DFT results

Within HSE, Ru in an interstitial position (Ru_i) in ordered Sc0.125Al0.875N in Cm (an ordered alloy) is found to have a shortest Ru–N separation, defect charge +3 of 1.95 angstrom, a shortest Ru–N separation, defect charge +2 of 2.06 angstrom, a shortest Ru–N separation, defect charge +1 of 2.24 angstrom, a shortest Ru–N separation, defect charge 0 of 1.97 angstrom, a shortest Ru–N separation, defect charge -1 of 2.02 angstrom and a shortest Ru–N separation, defect charge -2 of 2.06 angstrom.

Ru on Al's site in GaAl7N8 in Cm (an ordered alloy, on the 4b site with 4 N neighbours at a mean 1.89 Å) was studied in HSE, where its shortest Ru–N separation, defect charge +2 equals 1.85 angstrom, its Ru off-site displacement, q = +2 equals 0.11 angstrom, its shortest Ru–N separation, defect charge +1 equals 1.93 angstrom, its Ru off-site displacement, q = +1 equals 0.14 angstrom, its shortest Ru–N separation, defect charge 0 equals 2.01 angstrom and its Ru off-site displacement, q = 0 equals 0.20 angstrom.